DFT results

zirconium ditelluride (R3̄m, No. 166), nanosheet, 4-layer slab by DFT (LDA) -> density of states within about 0.2 eV of the Fermi energy 0.303 states/eV per atom
Mn4 V1 Zr1 (F4̄3m, No. 216), neutral missing vanadium atom (Va_V), 24-site supercell by DFT-PBEsol -> density of states within about 0.4 eV of the Fermi energy 1.450 states/eV per atom, DOS spin polarization near EF 7.89 %, cell spin magnetic moment 5.058 μB, largest single-site spin moment (m_max) 0.403 μB
baddeleyite-type titanium dioxide, titanium-site yttrium (YTi), 25% Y doping by TASK -> cell spin magnetic moment 1 μB, largest single-site spin moment (m_max) 0.563 μB
Hf1 Po1 (P6₃/mmc, No. 194), (112̄0) face, 9.3 Å thick film by DFT-PBEsol -> surface energy γ 0.84 J m-2